Computed values

- Hf(NH)I(ads) → HfI(ads) + NH(ads) on mixed-terminated (Hf/N) HfN(100): harmonic transition-state theory on RPBE//rev-vdW-DF2 (remark: the saddle is mainly another motion than the bond's breaking) log10 k_fwd (s⁻¹) at 200 °C -15.4, log10 k_fwd (s⁻¹) at 300 °C -10.6, log10 k_fwd (s⁻¹) at 400 °C -7.2, log10 of the backward rate constant in site⁻¹ s⁻¹ at 300 °C and unit coverages 7.6
- scission of surface-bound Mo(C6H6)(CO)3 into surface-bound Mo(C6H6)(CO)2 and CO on Mo(110) predosed with H to 11.4 atoms/nm², 1.75 nm² surface supercell: harmonic transition-state theory on optB88-vdW//rev-vdW-DF2 (remark: the same calculation in rev-vdW-DF2 missed its lab check on clean surfaces' barriers; the barrier may be too high, as the path starts above the reactants' lowest state; only an estimate, as no saddle converged; may be too fast, as any rise to the separated fragments isn't counted) log10 k_fwd (s⁻¹) at 200 °C 4.5, log10 k_fwd (s⁻¹) at 300 °C 6.0, log10 k_fwd (s⁻¹) at 400 °C 7.1, log10 of the reactive sticking probability at 300 °C, assuming no blocking by the layer 0.0
- reaction AlCpCl* → Al(Cp)* + Cl* on Al/Co-terminated CoAl(110): harmonic transition-state theory on rev-vdW-DF2 (remark: this method missed its lab check on barriers; an adsorbate's ring lies on the surface, and has nearly left its metal) log10 k_fwd (s⁻¹) at 200 °C 3.5, log10 k_fwd (s⁻¹) at 300 °C 5.0, log10 k_fwd (s⁻¹) at 400 °C 6.1
- CH2CO* fragmentation step giving CH2* + CO* on an Rh(100) slab: harmonic transition-state theory on r2SCAN+rVV10//rev-vdW-DF2 (remark: the same calculation in rev-vdW-DF2 missed its lab check on barriers) log10 k_fwd (s⁻¹) at 200 °C 6.3, log10 k_fwd (s⁻¹) at 300 °C 7.7, log10 k_fwd (s⁻¹) at 400 °C 8.7, log10 of the backward rate constant in site⁻¹ s⁻¹ at 300 °C and unit coverages 1.0, log₁₀ of the surface reaction probability per collision from the gas phase at 300 °C 0.0
- reaction Ru(chd)(CO)3* + O* → Ru(CO)3* + cyclo[CH(O)CH2CH2CHCHCH]* on Ru(10-15) precovered with 5.9 O per nm², 1.69 nm² cell, chd: 1,3-cyclohexadiene: harmonic transition-state theory on r2SCAN+rVV10//rev-vdW-DF2 (remark: the same calculation in rev-vdW-DF2 missed its lab check on clean surfaces' barriers; a ligand is bound by another atom than usual; the layer rearranges into a higher form than its reference, and a lower one may exist; an adsorbed state may be short-lived; the barrier may be far too high, as the path may not begin at the reactant's lowest pose; the search may have missed a lower arrangement of the layer; only an estimate, as no saddle converged; may be too fast, as any rise to the separated fragments isn't counted) 200 °C forward rate constant per site at unit coverages, log10(k/s⁻¹) -5.8, 300 °C forward rate constant per site at unit coverages, log10(k/s⁻¹) -2.3, 400 °C forward rate constant per site at unit coverages, log10(k/s⁻¹) 0.2
- Si(CH3)2* fragmentation step giving SiCH3* + CH3* on an Pt(111) slab: harmonic transition-state theory on r2SCAN+rVV10//rev-vdW-DF2 (remark: the same calculation in rev-vdW-DF2 missed its lab check on barriers) log10 k_fwd (s⁻¹) at 200 °C 9.0, log10 k_fwd (s⁻¹) at 300 °C 9.5, log10 k_fwd (s⁻¹) at 400 °C 9.9, log10 of the backward rate constant in site⁻¹ s⁻¹ at 300 °C and unit coverages 4.2
- H transfer to the surface (SiHCl3* → SiCl3* + H*) on the Si-terminated Mo3Si(110) slab with a preadsorbed F layer of 14.8 atoms nm⁻², 1.35 nm² surface supercell: harmonic transition-state theory on RPBE//rev-vdW-DF2 (remark: the surface itself rearranges; the layer rearranges into a lower form than its reference; the layer has a lower arrangement that the search missed; counts from the reactant's rearranged layer; the top may be too high, as its layer is in a higher form than the reactant's; may include a further rebuilding of the surface; the barrier may be too low, as DFT didn't follow the whole path; the reactant is unbound in this method, so this means little) log10 k_fwd (s⁻¹) at 200 °C -15.8, log10 k_fwd (s⁻¹) at 300 °C -11.0, log10 k_fwd (s⁻¹) at 400 °C -7.6
- dissociation of adsorbed CH3C(CH3)N into CH3C(CH2)N* and H* on Al-terminated NiAl(100): harmonic transition-state theory on optB88-vdW//rev-vdW-DF2 (remark: the same calculation in rev-vdW-DF2 missed its lab check on barriers) log10 k_fwd (s⁻¹) at 200 °C 3.9, log10 k_fwd (s⁻¹) at 300 °C 5.2, log10 k_fwd (s⁻¹) at 400 °C 6.2, log10 of the backward rate constant in site⁻¹ s⁻¹ at 300 °C and unit coverages 1.4
- bond cleavage in SiH3Cl* yielding SiH2Cl* and H* on the Co/Si-terminated (100) facet of CoSi decorated with Si adatoms at 13.7 nm⁻², 1.17 nm² surface supercell: harmonic transition-state theory on optB88-vdW//rev-vdW-DF2 (remark: the same calculation in rev-vdW-DF2 missed its lab check on clean surfaces' barriers) log10 k_fwd (s⁻¹) at 200 °C 4.9, log10 k_fwd (s⁻¹) at 300 °C 6.0, log10 k_fwd (s⁻¹) at 400 °C 6.7, log10 of the backward rate constant in site⁻¹ s⁻¹ at 300 °C and unit coverages -1.6, log₁₀ of the surface reaction probability per collision from the gas phase at 300 °C -5.4
- SiH3Cl(ads) → SiH3(ads) + Cl(ads) on MoSi2(112) (tetragonal, Si termination, Br precoverage 6.5 nm⁻²), 1.24 nm² surface supercell: harmonic transition-state theory on optB88-vdW//rev-vdW-DF2 (remark: the same calculation in rev-vdW-DF2 missed its lab check on clean surfaces' barriers; the surface itself rearranges; the layer has a lower arrangement that the search missed; the barrier may be too high, as the path starts above the reactants' lowest state; the layer rearranges into a higher form than its reference, and a lower one may exist) log10 k_fwd (s⁻¹) at 200 °C -10.5, log10 k_fwd (s⁻¹) at 300 °C -6.6, log10 k_fwd (s⁻¹) at 400 °C -3.8
- dissociation step *CH2C → *CH2 + *C on the (100) facet of Ir: harmonic transition-state theory on r2SCAN+rVV10//rev-vdW-DF2 (remark: the same calculation in rev-vdW-DF2 missed its lab check on barriers) log10 k_fwd (s⁻¹) at 200 °C -1.4, log10 k_fwd (s⁻¹) at 300 °C 1.2, log10 k_fwd (s⁻¹) at 400 °C 3.0, log10 of the backward rate constant in site⁻¹ s⁻¹ at 300 °C and unit coverages -1.0
- the reaction Si3H8* → SiH3SiHSiH3* + H* on Si-terminated CoSi2(111) precovered with 3.6 CO per nm², 1.12 nm² cell: harmonic transition-state theory on optB88-vdW//rev-vdW-DF2 (remark: the same calculation in rev-vdW-DF2 missed its lab check on clean surfaces' barriers) log10 k_fwd (s⁻¹) at 200 °C 6.4, log10 k_fwd (s⁻¹) at 300 °C 7.4, log10 k_fwd (s⁻¹) at 400 °C 8.1